Ca3Te2 [R-3m] / r2SCAN+rVV10 / monolayer thickness t (top to bottom atomic plane) 7.55 Å / monolayer strain on release from the crystal -1.2 % / interlayer d-spacing of the bulk 10.77 Å / shortest interatomic distance between layers 4.13 Å
AlSiPS [P3m1, #156] / r2SCAN+rVV10 / monolayer thickness t (top to bottom atomic plane) 4.47 Å / monolayer strain on release from the crystal 0.0 % / interlayer d-spacing of the bulk 7.82 Å / shortest interatomic distance between layers 3.93 Å
RhLaCa [R-3m, #166] / r2SCAN+rVV10 / monolayer thickness t (top to bottom atomic plane) 9.10 Å / monolayer strain on release from the crystal 0.6 % / interlayer d-spacing of the bulk 12.73 Å / shortest interatomic distance between layers 4.15 Å
C4H4O4Pb [P2_1/c, #14] / r2SCAN+rVV10 / monolayer thickness t (top to bottom atomic plane) 9.01 Å / interlayer d-spacing of the bulk 9.16 Å / shortest interatomic distance between layers 2.38 Å
ordered AgTe0.5Se0.25S1.25 [Amm2, #38] / r2SCAN+rVV10 / monolayer thickness t (top to bottom atomic plane) 5.44 Å / interlayer d-spacing of the bulk 8.57 Å / shortest interatomic distance between layers 3.81 Å
TiCo2Se3 [P2_1/m, #11] / r2SCAN+rVV10 / monolayer thickness t (top to bottom atomic plane) 3.44 Å / monolayer strain on release from the crystal 0.0 % / interlayer d-spacing of the bulk 6.27 Å / shortest interatomic distance between layers 3.61 Å
InZnSbF6 [P3, #143] / r2SCAN+rVV10 / monolayer thickness t (top to bottom atomic plane) 3.59 Å / monolayer strain on release from the crystal -1.1 % / interlayer d-spacing of the bulk 5.09 Å / shortest interatomic distance between layers 2.91 Å
SmOBr [P4/nmm] / r2SCAN+rVV10 / monolayer thickness t (top to bottom atomic plane) 5.64 Å / monolayer strain on release from the crystal -0.9 % / interlayer d-spacing of the bulk 7.91 Å / shortest interatomic distance between layers 3.69 Å
GaGeAsS [P3m1, #156] / r2SCAN+rVV10 / monolayer thickness t (top to bottom atomic plane) 4.58 Å / monolayer strain on release from the crystal -0.3 % / interlayer d-spacing of the bulk 7.78 Å / shortest interatomic distance between layers 3.86 Å
C5H3ClCuN2O2 [Pbcm] / r2SCAN+rVV10 / monolayer thickness t (top to bottom atomic plane) 8.02 Å / interlayer d-spacing of the bulk 6.42 Å / shortest interatomic distance between layers 2.68 Å
C9H6DyN3O7 [P-1] / r2SCAN+rVV10 / monolayer thickness t (top to bottom atomic plane) 13.62 Å / interlayer d-spacing of the bulk 9.91 Å / shortest interatomic distance between layers 1.80 Å
CoO2 [C2/m, #12] / r2SCAN+U+rVV10 / monolayer thickness t (top to bottom atomic plane) 1.87 Å / interlayer d-spacing of the bulk 4.35 Å / shortest interatomic distance between layers 2.95 Å
AgBa2Si [R3m, #160] / r2SCAN+rVV10 / monolayer thickness t (top to bottom atomic plane) 4.11 Å / monolayer strain on release from the crystal 0.0 % / interlayer d-spacing of the bulk 8.44 Å / shortest interatomic distance between layers 5.05 Å
RhSeF [C2/m, #12] / r2SCAN+rVV10 / monolayer thickness t (top to bottom atomic plane) 2.49 Å / interlayer d-spacing of the bulk 4.85 Å / shortest interatomic distance between layers 3.16 Å
Sr(H2SO4)(HSO4)2 [P-1] / r2SCAN+rVV10 / monolayer thickness t (top to bottom atomic plane) 10.76 Å / interlayer d-spacing of the bulk 9.82 Å / shortest interatomic distance between layers 1.62 Å
SiTe [Cmc2_1, #36] / r2SCAN+rVV10 / monolayer thickness t (top to bottom atomic plane) 4.43 Å / interlayer d-spacing of the bulk 7.34 Å / shortest interatomic distance between layers 4.05 Å
CrLiBr4 [P2/m, #10] / r2SCAN+U+rVV10 / monolayer thickness t (top to bottom atomic plane) 2.91 Å / interlayer d-spacing of the bulk 6.07 Å / shortest interatomic distance between layers 3.76 Å
V3LiCl8 [R-3m, #166] / r2SCAN+U+rVV10 / monolayer thickness t (top to bottom atomic plane) 2.78 Å / monolayer strain on release from the crystal 0.0 % / interlayer d-spacing of the bulk 5.75 Å / shortest interatomic distance between layers 3.68 Å
AuYGeTe3 [Cmcm, #63] / r2SCAN+rVV10 / monolayer thickness t (top to bottom atomic plane) 5.08 Å / interlayer d-spacing of the bulk 7.38 Å / shortest interatomic distance between layers 3.81 Å
LaPb6O7Cl [C2/m, #12] / r2SCAN+rVV10 / monolayer thickness t (top to bottom atomic plane) 7.49 Å / interlayer d-spacing of the bulk 8.25 Å / shortest interatomic distance between layers 3.83 Å
C4H6CdN8S2 [P21/c] / r2SCAN+rVV10 / monolayer thickness t (top to bottom atomic plane) 10.83 Å / interlayer d-spacing of the bulk 11.31 Å / shortest interatomic distance between layers 2.50 Å
AuP10 [P-1, #2] / r2SCAN+rVV10 / monolayer thickness t (top to bottom atomic plane) 7.86 Å / interlayer d-spacing of the bulk 9.70 Å / shortest interatomic distance between layers 3.12 Å
Zr2AsSe6 [C2/m, #12] / r2SCAN+rVV10 / monolayer thickness t (top to bottom atomic plane) 3.26 Å / interlayer d-spacing of the bulk 6.22 Å / shortest interatomic distance between layers 3.62 Å
NiCaSr [P2_1/m, #11] / r2SCAN+rVV10 / monolayer thickness t (top to bottom atomic plane) 5.04 Å / interlayer d-spacing of the bulk 7.94 Å / shortest interatomic distance between layers 4.18 Å
MnTeS [P3m1, #156] / r2SCAN+rVV10 / monolayer thickness t (top to bottom atomic plane) 2.92 Å / monolayer strain on release from the crystal -2.0 % / interlayer d-spacing of the bulk 5.77 Å / shortest interatomic distance between layers 3.60 Å
Mg3Si4O12 [Cc, #9] / r2SCAN+rVV10 / monolayer thickness t (top to bottom atomic plane) 6.62 Å / interlayer d-spacing of the bulk 9.32 Å / shortest interatomic distance between layers 3.03 Å
Zn2TeO3Br2 [Pccn, #56] / r2SCAN+rVV10 / monolayer thickness t (top to bottom atomic plane) 6.49 Å / interlayer d-spacing of the bulk 7.99 Å / shortest interatomic distance between layers 3.32 Å
BiPS4 [P21/c] / r2SCAN+rVV10 / monolayer thickness t (top to bottom atomic plane) 5.36 Å / interlayer d-spacing of the bulk 7.02 Å / shortest interatomic distance between layers 3.56 Å
CrOF [Pmmn, #59] / r2SCAN+U+rVV10 / monolayer thickness t (top to bottom atomic plane) 4.19 Å / interlayer d-spacing of the bulk 5.54 Å / shortest interatomic distance between layers 2.79 Å
Sc3C2 [R-3m, #166] / r2SCAN+rVV10 / monolayer thickness t (top to bottom atomic plane) 4.90 Å / monolayer strain on release from the crystal 0.5 % / interlayer d-spacing of the bulk 8.55 Å / shortest interatomic distance between layers 4.08 Å
HfHSeI [R3m, #160] / r2SCAN+rVV10 / monolayer thickness t (top to bottom atomic plane) 3.79 Å / monolayer strain on release from the crystal 0.0 % / interlayer d-spacing of the bulk 7.07 Å / shortest interatomic distance between layers 3.91 Å
IrRuBa2Si2 [P-4m2, #115] / r2SCAN+rVV10 / monolayer thickness t (top to bottom atomic plane) 5.40 Å / monolayer strain on release from the crystal 0.0 % / interlayer d-spacing of the bulk 9.47 Å / shortest interatomic distance between layers 4.95 Å